Crystal; Space group; Case; Method; Remark; Result
MgMnCu4Cd2; P4/mmm; -; AM05; -; "density of states within about 0.4 eV of the Fermi level 0.375 states/eV per atom; largest spin moment on one atom 3.683 μB"
A-type Gd2O3; -; +1.5% biaxial (10-10) strain at constant perpendicular cell length; DFT-HSE06; -; net moment 2.80 μB/atom
Au7Ag2; P-31m, trigonal; -; DFT-HSE06; without LO-TO splitting; top optical phonon 142 cm-1
AuSnBi; I4mm; -; BEEF-vdW; -; energy of formation 0.00 eV/atom